DFT results

## Ca$_{6}$IrPt (space group P-31c)
DFT (r2SCAN) results
principal component of the electric field gradient at the iridium site: 2.48 ×10²¹ V/m²
Ir-site field-gradient asymmetry parameter: 0.00